Calculated properties

Ga₂O₃ in the amorphous state, O atom (bonded to 3 Ga at 1.84 to 2.25 Å), defect-free, melt-quenched sample 4
functional: LAK on r2SCAN geometries
remark: such values missed their lab check; a learned potential made the glass
nuclear quadrupole coupling constant C_Q of ¹⁷O: 5.75 MHz